Calculated properties

r2SCAN on r2SCAN+rVV10 geometries gives intact adsorbed AsCl3 on clean Cu(111) (coverage 1.14 per nm²) (remark: at best metastable, as a reacted form is lower) a work function (WF) of the surface with the adsorbed species of 5.13 eV. harmonic transition-state theory on RPBE//rev-vdW-DF2 gives the reaction AlF2* → AlF* + F* on Al-terminated Al3Ta(110) a log₁₀ of the forward rate constant kf (s⁻¹) at 200 °C of 6.2, a log₁₀ of the forward rate constant kf (s⁻¹) at 300 °C of 7.5, a log₁₀ of the forward rate constant kf (s⁻¹) at 400 °C of 8.3 and a common logarithm of the rate constant of the back reaction in s⁻¹ per site, at 300 °C and unit coverages of 11.6. r2SCAN+rVV10 predicts that the etch step (*N)2(*NH)Si(OCH3) + HF(g) → (*N)2(*NH)SiF + CH3OH(g) (HF replacing OCH3) on NH2/NH-terminated β-Si3N4(0001) (6.0 NH2/nm², 6.0 NH/nm²) (1.50 nm² cell) has a zero-point vibrational energy (ZPVE) correction to the barrier height from the adsorbed state of -0.03 eV, a ZPE(TS) − ZPE(separated reactants) of 0.06 eV, a ZPE correction to E_ads (before reaction) of 0.09 eV and a ZPE contribution to the overall reaction energy (reactants and products both separated) of 0.05 eV. r2SCAN predicts that an O atom (bonded to 1 In, 1 Ga and 1 Zn; 2.62 Å from the defect) at an O vacancy holding two H (charge 0; as two H on metals; the missing O was bonded to 2 In and 1 Zn; nearest metals In at 2.0 Å, Zn at 2.1 Å, In at 2.1 Å, Zn at 3.6 Å and Zn at 3.6 Å) in underdense amorphous InGaZnO4 of density 5.53 g/cm³ (remark: such values missed their lab check; a learned potential made the glass) has a ¹⁷O C_Q of 4.08 MHz and a η (EFG) of 0.36. scalar-relativistic r2SCAN gives an isolated system of one neutral aluminum atom and one neutral ruthenium atom (lowest electronic state found, spin-unrestricted) a spin-squared expectation value ⟨S²⟩ at 0.5 Å of 0.76, a spin-squared expectation value ⟨S²⟩ at 0.6 Å of 0.87, a spin-squared expectation value ⟨S²⟩ at 0.7 Å of 1.13, a spin-squared expectation value ⟨S²⟩ at 0.8 Å of 0.76, a spin-squared expectation value ⟨S²⟩ at 0.9 Å of 0.77 and a spin-squared expectation value ⟨S²⟩ at 1 Å of 0.76. LC-ωPBE-D3(BJ)/SMD//B3LYP-D4 predicts that the transformation of HCl plus SiH2(SiH3)2 into H2 plus SiHCl(SiH3)2 under aqueous conditions (undissociated molecules at 1 mol/L in pure water, no explicit solvent) (remark: checked against only a few measurements) has a Gibbs free energy of reaction at 25 °C of -55.1 kJ mol⁻¹. RPBE//rev-vdW-DF2 predicts that the (012) surface of Rh2Si (Pnma) (outer planes as cut: Rh/Rh/Si/Si at depths of 0.0/0.1/0.3/0.5 Å, axes: 5.5 × 3.9 × 7.4 Å) (remark: not checked against measurements) has a vacuum work function of 4.5 eV. PBEsol ΔSCF on r2SCAN+rVV10 geometries predicts that a Br atom (bonded to Zr; one of 4 alike) of intact adsorbed ZrBr4 on α-cristobalite SiO2(101) with 4.9 single silanols per nm² (coverage 0.61 per nm²) (remark: its lab check passed, but had no case like this) has a Br 3d5/2 core-level binding energy (CLBE, from the surface's pre-adsorption vacuum level, aligned to one measured peak) of 74.63 eV. r2SCAN gives the Si-for-Al substitution at the coincidence-type interphase boundary between (111)-oriented Al3Sc and (0001)-oriented Ti (substituting for Al 3.6 Å from the interface plane, one solute atom per 0.87 nm², matched at 1:4 surface cells, rotated by 0°, Ti strained by -1.6% and -1.6%) (remark: not checked against measurements; an idealized interface, with no sites tried inside the Ti; a lower structure may exist; a lower, rearranged form isn't counted) a solute segregation energy, referenced to a substitutional site in bulk Al3Sc (negative values favour segregation) of -0.11 eV. RPBE + defect scattering theory predicts that substitutional Pt in Al (aluminum) (Fm-3m) has a dρ_0/dc (c → 0) of 2.77 μΩ cm per at.%. RPBE ΔSCF on r2SCAN+rVV10 geometries gives an N atom (in C2H6N; bonded to 2 C, and to Si of the surface) of reacted Sn(NMe2)4 (split into C2H6NSn (on Si and Ti), 2 × C2H6N (on Ti) and C2H6N (on Si)) on clean (001)-oriented C54 TiSi2 surface (coverage 0.64 per nm²) (remark: its lab check passed, but had no case like this; the thin slab distorts; the surface is metastable, as it has a lower form; other products may be lower) a N 1s core-electron binding energy (CEBE) from EF on a scale anchored to one measured line of 398.51 eV. harmonic transition-state theory on r2SCAN+rVV10//rev-vdW-DF2 predicts that the reaction Ru(C2H5)Cp(CO)* → Ru(C2H5)(CO)* + (Cp)* on Ru(10-15) (remark: the same calculation in rev-vdW-DF2 missed its lab check on barriers; the barrier may be too low, as DFT didn't follow the whole path; the barrier may be far too high, as the path may not begin at the reactant's lowest pose) has a log₁₀ of the forward rate constant kf (s⁻¹) at 200 °C of 7.2, a log₁₀ of the forward rate constant kf (s⁻¹) at 300 °C of 8.2, a log₁₀ of the forward rate constant kf (s⁻¹) at 400 °C of 8.9 and a common logarithm of the rate constant of the back reaction in s⁻¹ per site, at 300 °C and unit coverages of 3.9. RPBE gives the C40 NbSi2(0001) / 4 atomic planes of hcp Ru(0001) / C40 NbSi2(0001) junction (listed from the bottom up, matched at 1:3:1 surface cells, strained by up to 1.6%, close-packed rows parallel) (remark: the same calculation in r2SCAN missed its lab check; an idealized interface) a work of adhesion per unit area between ruthenium and the upper NbSi2 crystal of 4.30 J m⁻². HSE06 gives Ga-site Ca in wurtzite gallium nitride (P63mc) (remark: a charge may not be stable; a lower state may be missing; not checked against measurements) a PL band width W(300 K) for electron capture by the 0 state of 0.46 eV. r2SCAN gives an ordered alloy with Sc substituting for 1 of 4 Al atoms in AlN (aluminum nitride) (P63mc) (wurtzite structure, neutral Al3ScN4 cell of symmetry P3m1, Sc fills whole (0001) planes, in tension along [0001], other stresses relaxed) an E_strain at tensile strain ε = 1% of 0.9 meV/atom, an E_strain at tensile strain ε = 2.5% of 5.8 meV/atom, an E_strain at tensile strain ε = 5% of 24.0 meV/atom, an E_strain at tensile strain ε = 7.5% of 54.7 meV/atom, an E_strain at tensile strain ε = 10% of 96.9 meV/atom and an E_strain at tensile strain ε = 12.5% of 148.5 meV/atom. ωB97M-V//ωB97X-D3(BJ) predicts that gaseous NiOF⁻ (anion of: fluorooxonickel) has a multiplicity of the most stable spin state of 3. ωB97X-D3(BJ) predicts that gaseous MgH(OH)⁺ (doublet, rearranged, cation of: hydrido(hydroxo)magnesium) has a d_min(Mg–H) of 2.744 angstrom and a distance between Mg and O of 2.055 angstrom. r2SCAN+rVV10//rev-vdW-DF2 gives the elementary step CH2CH* → C2H2* + H* on Si-terminated MoSi2(10-11) (hexagonal phase) (remark: the same calculation in rev-vdW-DF2 missed its lab check; the saddle has no imaginary mode on a rigid slab; the barrier may be too low, as DFT didn't follow the whole path) an activation energy from the adsorbed reactant of 0.91 eV. r2SCAN on HSE06 geometries predicts that a Si vacancy defect in hafnon (hafnium silicate) (charge -1, spin 1/2, about C1 symmetry) has a total hafnium spin population of 0.00 electrons, a total oxygen spin population of 1.00 electrons and a total silicon spin population of 0.00 electrons. PBEsol + transition-state theory with r2SCAN vibrations predicts that substitutional Al on the Zr sublattice paired with a single Zr vacancy in Al3Zr (zirconium trialuminide) (Pm-3m) (remark: the same calculation in r2SCAN missed its lab check on diffusion in compounds) has a base-10 logarithm of the defect diffusivity in cm²/s at 300 °C of -29.9. r2SCAN on r2SCAN+rVV10 geometries gives a C atom (bonded to 3 H and C) of gaseous N,N-dimethylpropylamine (NMe2Pr) (isolated molecule) a ground-state q_Bader(C) of 0.00 e and a C Bader charge (core-hole state, incl. hole charge) of -1.09 e. RPBE on rescaled r2SCAN geometries predicts that a freestanding 1.53 nm (111) film of CoSi2 (cobalt disilicide) (Fm-3m) (15 atomic layers, both faces Si-terminated and cut 0.77 Å above the next Co layer, 300 K, current along [1-21]) (remark: not checked against measurements) has a ballistic conductance per unit width for a Fermi level shift of -0.2 eV of 16.6 G₀/nm, a ballistic conductance per unit width for a Fermi level shift of -0.1 eV of 15.8 G₀/nm, a ballistic conductance per unit width for a Fermi level shift of +0.1 eV of 14.9 G₀/nm and a ballistic conductance per unit width for a Fermi level shift of +0.2 eV of 13.1 G₀/nm. r2SCAN predicts that an O atom (bonded to 1 In and 4 Zn; 2.58 Å from the defect) at an O vacancy holding one H (charge -1; as H on metal; the missing O was bonded to 2 In and 2 Zn; nearest metals Zn at 1.8 Å, In at 2.0 Å, In at 2.3 Å, Zn at 2.4 Å and Zn at 3.3 Å) in amorphous indium zinc oxide with an atomic In:Zn ratio of 1:3 (remark: such values missed their lab check; a learned potential made the glass; it may ionize in a larger cell; metals trap two of the electrons, and in HSE06 such forms are almost never as stable as charge +1) has a ¹⁷O C_Q of -1.88 MHz and a η (EFG) of 0.69. HSE06 predicts that O_i defect in amorphous Ga-Zn oxide, cation ratio Ga:Zn = 2:1 (at a site where it rests at charge 0 as a peroxide ion, with O bonded to Ga at 1.89 Å, Ga at 2.00 Å, Zn at 2.45 Å, and O bonded to Zn at 1.97 Å, Ga at 2.07 Å, Fermi level at the conduction band minimum, against ½O2) (remark: a learned potential made the glass; not checked against measurements, and a related check on crystals missed; one site in one model) has an E^f (q = 0) of 1.13 eV and an E^f (q = -2) of -1.73 eV. r2SCAN + T-matrix and Boltzmann transport predicts that interstitial Li in zinc-blende silicon carbide (charge +1, no free-carrier scattering, 1e20 defects/cm³) (remark: this method missed its lab check on dopants that give free carriers; the defect's scattering is probably a little low; may not be converged in the phonon mesh) has a κL (300 K, massless defect, IFC perturbation only) of 400 W/mK. r2SCAN predicts that a Ga atom (neighbours O at 1.84, 1.89 and 1.90 Å; H at 1.56 Å; nearest metal Ga at 3.03 Å; 1.56 Å from the defect) at an O vacancy holding one H (charge +1; as H on metal; the missing O was bonded to 3 Ga; nearest metals Ga at 1.9 Å, Ga at 2.2 Å, Ga at 2.3 Å, Ga at 3.3 Å and Ga at 3.7 Å) in non-crystalline Ga2O3 (remark: not checked against measurements; a learned potential made the glass; without the cell's charged background, about 0.2 eV higher per unit of positive charge; with the core hole its sign may differ) has a Ga 1s BE shift (initial state only) vs. mean Ga BE of the defect-free film of 0.43 eV and a ΔEB(Ga 1s, initial state) with respect to the same site in the defect-free cell of 0.08 eV. transition-state theory on r2SCAN+rVV10 gives the reaction Si-O + HBr → Si-Br + H-O of one molecule with one Si-O bond in organosilicate glass (SiCOH) with CH2 as a quarter of its bridges (modelled as Si32C16O48H32) (at one 1.62 Å bond picked as typical, with the attacked Si bonded to 4 O, and the leaving O to 2 Si at an angle of 144° to the bond) (remark: not checked against measurements; the glass is a bond-switching model; may be several orders of magnitude too high; the attacked bond doesn't fully break; no tunnelling or back reaction) a log₁₀ k (k in s⁻¹, from the reactant complex, 25 °C) of -9.7 and a log10 of the number of reactions per bond per second at 25 °C when equilibrated with the gas at 1 bar of -21.7. TASK on r2SCAN+rVV10 geometries gives a short-circuited SrMoO3/PbZr0.5Ti0.5O3/SrMoO3 (001) capacitor with a tetragonal P4mm film and MoO2-terminated electrodes (17 cation planes thick, ending in PbO, ordered alloy, cubic perovskite SrMoO3 strained to fit the film, abrupt single-domain model) (remark: the same calculation in r2SCAN+rVV10 missed its lab check; sensitive to spin; carriers spilled into the film in r2SCAN+rVV10, so barriers and fields reflect a pinned band edge, not the interface; includes any change in the interface's bonding) a change in electron barrier height on polarisation reversal (pointing away from the electrode minus towards it) of 1.53 eV. PBEsol predicts that anatase TiO2 ((101) film at 0% biaxial strain, space group I41/amd, the ideal anatase cell's axes) (remark: the same calculation in r2SCAN+rVV10 missed its lab check; r2SCAN+rVV10 missed a lab check of how strain shifts anatase's soft mode) has an a-axis soft-mode frequency of 225 1/cm, a b-axis soft-mode frequency of 226 1/cm, a frequency of the c-polarised soft phonon of 326 1/cm, a fraction of the a-axis ionic permittivity due to the soft mode of 0.82, a soft-mode dielectric strength normalised to the sum over all polar phonons (E ∥ b) of 0.82 and a relative weight of the soft mode in the phonon part of the permittivity (E ∥ c) of 1. scalar-relativistic MP2 predicts that an isolated pair of neutral Mo and Hf atoms (lowest electronic state found, spin-unrestricted) (remark: unlike r2SCAN's) has a N↑ − N↓ at 1.6 Å separation of 0.00 and a N↑ − N↓ at 2 Å separation of 0.00. PBEsol predicts that the FCC Ir grain boundary (Σ9, asymmetric tilt, axis [1-10], planes (552)/(-1-12)) (remark: the same calculation in r2SCAN missed its lab check) has a GBE (grain boundary energy) of 1.579 J m⁻². PBEsol predicts that a Si self-interstitial in Ni2Si (dinickel silicide) (Pnma) (remark: the same calculation in r2SCAN missed its lab check on diffusion in compounds; its lowest form is Si on Ni's site plus Ni interstitial) has an Em along c of 0.95 eV, a c-axis diffusion activation energy Q, E_f + Em, stoichiometric composition at 300 °C of 5.14 eV and a saddle-point energy relative to the unreconstructed defect, along c of 0.36 eV.